{"formula": "bimolecular oxidative-addition reaction between Rh(CH₂CHCH₂)(CO)₂(g) and NH₃(g) producing RhH(CH₂CHCH₂)(NH₂)(CO)₂(g)", "xc": "transition-state theory with Eckart tunneling on PBE0-D3(BJ)//ωB97X-D3(BJ)", "remark": "the same calculation in ωB97M-V missed its lab check on rates; may be far slower at low pressure", "log10 of the bimolecular rate constant in cm³/(molecule·s) at 100 °C (high-pressure limit)": -37.4, "log10 of the bimolecular rate constant in cm³/(molecule·s) at 200 °C (high-pressure limit)": -32.3, "log10 of the bimolecular rate constant in cm³/(molecule·s) at 300 °C (high-pressure limit)": -29.0, "log10 of the bimolecular rate constant in cm³/(molecule·s) at 400 °C (high-pressure limit)": -26.6}
{"formula": "Br-substituted a-HfO₂, 5.0 of the initial 6.7 OH per nm² exchanged for Br", "case": "reaction OH(surface) + HBr(g) → Br(surface) + H2O(g), 1.20 nm² surface cell", "xc": "RPBE//r2SCAN+rVV10", "remark": "not checked against measurements; a rebuilt layer, which a real surface needn't reach; one patch of a glass that a learned potential made", "cumulative average reaction energy up to this coverage, starting from zero [eV]": -0.20, "mean differential reaction energy over the coverage step from 3.3 per nm² to this coverage [eV]": 0.12}
{"formula": "gas-phase reaction GaMe2 → GaMe + Me", "xc": "PBE0-D3(BJ)", "remark": "not checked against measurements", "ΔH_diss(298 K) of the bond [kJ mol⁻¹]": 144.2, "entropy of reaction, ΔS_rxn (T = 298 K, P = 1 bar) [J/(mol K)]": 123}
{"formula": "amorphous InGaZnO4 of low density (4.75 g/cm³)", "case": "Ga atom (neighbours O at 1.86, 1.86 and 1.89 Å; H at 1.57 Å; nearest metal In at 2.97 Å; 1.57 Å from the defect) at an O vacancy holding one H (charge +1; as H on metal; the missing O was bonded to 2 In and 1 Ga; nearest metals Ga at 1.7 Å, In at 2.1 Å, Zn at 3.3 Å, In at 3.4 Å and In at 3.6 Å)", "xc": "HSE06 on r2SCAN geometries", "remark": "such values missed their lab check; a learned potential made the glass; includes a lasting rearrangement of the glass", "quadrupole interaction constant C_Q of the ⁷¹Ga nucleus [MHz]": -18.2, "η (EFG)": 0.33}
{"formula": "reaction Si(CH3)2(N(C(CH3)(NCH3))(CH3))* → Me-amd* + Si(CH3)2* on Cu(111)", "case": "Me-amd: N,N'-dimethylacetamidinate", "xc": "RPBE//rev-vdW-DF2", "remark": "not checked against measurements", "energy change of the surface reaction, each species adsorbed on its own [eV]": 0.25}
{"formula": "[Al(H₂O)₆]³⁺(aq) + CH₃O₃S⁻(aq) ⇌ [Al(CH₃O₃S)(H₂O)₅]²⁺(aq) + H₂O", "case": "ligand, in any protonation state: methanesulfonate", "xc": "PBE0-D3(BJ)/SMD//B3LYP-D4 with no outer waters", "remark": "the same calculation in ωB97M-V/SMD missed its lab check; the method's mean absolute error on like measurements is 8.8 log units", "log10 of the stability constant at 25 °C": 5.2}
{"formula": "polar orthorhombic (Pca21) Hf₀.₅Zr₀.₅O₂ with Ti on 6.25% of the cation sites", "case": "(001) film, +3% epitaxial strain, one Hf₁₅Zr₁₅Ti₂O₆₄ SQS supercell", "xc": "r2SCAN+rVV10", "mean Ti charge state from Bader partitioning, positive for electron loss [e]": 2.36, "mean Hf charge state from Bader partitioning, positive for electron loss [e]": 2.73, "mean Zr charge state from Bader partitioning, positive for electron loss [e]": 2.69, "mean O charge state from Bader partitioning, positive for electron loss [e]": -1.35}
{"formula": "free pair of neutral aluminum and phosphorus atoms", "case": "lowest state found, E(AB) − E(A) − E(B)", "xc": "scalar-relativistic ωB97M-V", "remark": "not checked against measurements", "interaction potential at an internuclear distance of 0.125 Å [eV]": 9980.7, "interaction potential at an internuclear distance of 0.15 Å [eV]": 7343.1, "interaction potential at an internuclear distance of 0.2 Å [eV]": 4300.9, "interaction potential at an internuclear distance of 0.25 Å [eV]": 2702.9, "interaction potential at an internuclear distance of 0.3 Å [eV]": 1806.4, "interaction potential at an internuclear distance of 0.35 Å [eV]": 1277.7}